According to r2SCAN meta-GGA, ZrSn2O6(311) in Pbcn has a specific surface energy of 1.4 J m⁻².
At the r2SCAN meta-GGA level, the (12-32) surface of Zr2NiAl3 in R-3m shows a specific surface energy of 2.0 J m⁻².
According to r2SCAN+rVV10, CdIBr(0001) in R3m has a specific surface energy of 0.1 J m⁻².
At the r2SCAN+rVV10 level, W7MoS16(11-20) in R3m shows a specific surface energy of 2.3 J m⁻².
According to r2SCAN+rVV10, La4Pt3Si(111) in Pmm2 has a specific surface energy of 1.1 J m⁻².
At the r2SCAN meta-GGA level, Ir2GaGe2(02-21) in P-3m1 shows a specific surface energy of 1.0 J m⁻².
At the r2SCAN meta-GGA level, the (111) surface of TlPbCuAs2S5 in P-1 shows a specific surface energy of 0.1 J m⁻².
According to r2SCAN+rVV10, Cd5SeS4(110) in Cmc2_1 has a specific surface energy of 0.5 J m⁻².
At the r2SCAN meta-GGA level, Sc3CoC4(100) in Immm shows a specific surface energy of 2.3 J m⁻².
According to r2SCAN meta-GGA, a (11-23)-oriented surface of silver antimony selenide (AgSbSe2) in R-3m (remark: perhaps lowered by a distortion) has a specific surface energy of 0.3 J m⁻².
At the r2SCAN+rVV10 level, B2 OsAl(111) shows a specific surface energy of 3.0 J m⁻².
According to r2SCAN meta-GGA, the (123) surface of Fe2Co3Ge in Immm has a specific surface energy of 2.2 J m⁻².
According to r2SCAN meta-GGA, Ca12Ag5In(110) in Immm has a specific surface energy of 0.6 J m⁻².
At the r2SCAN meta-GGA level, the (100) surface of MnGa2S4 in I-4 shows a specific surface energy of 0.6 J m⁻².
According to r2SCAN meta-GGA, the (113) surface of Ti2ZnGe3 in Amm2 has a specific surface energy of 1.3 J m⁻².
According to r2SCAN meta-GGA, the (10-11) surface of FeGa15Si16O48 in P31m has a specific surface energy of 1.2 J m⁻².
According to r2SCAN meta-GGA, the (10-2) surface of Li2MgGeO4 in Pc has a specific surface energy of 1.2 J m⁻².
At the r2SCAN meta-GGA level, the (31-2) surface of BiTeO4 in Cc (remark: may be polar) shows a specific surface energy of 0.8 J m⁻².
At the r2SCAN+rVV10 level, the (110) surface of Cu2MgSnSe4 in I-4 shows a specific surface energy of 0.9 J m⁻².
At the r2SCAN+rVV10 level, Ca2Sn2As3P(11-2) in C2 (remark: perhaps lowered by a distortion) shows a specific surface energy of 0.7 J m⁻².
According to r2SCAN meta-GGA, a (130)-oriented surface of calcium pyrotantalate (Ca2Ta2O7) in Imma (remark: perhaps lowered by a distortion) has a specific surface energy of 1.3 J m⁻².
According to r2SCAN meta-GGA, CdZn4S5(530) in Cmc2_1 has a specific surface energy of 0.5 J m⁻².
According to r2SCAN meta-GGA, a (211)-oriented surface of zinc pyrovanadate (Zn2V2O7) in Fd-3m has a specific surface energy of 0.2 J m⁻².
At the r2SCAN meta-GGA level, Ag2MgSiSe4(010) in Pc shows a specific surface energy of 0.3 J m⁻².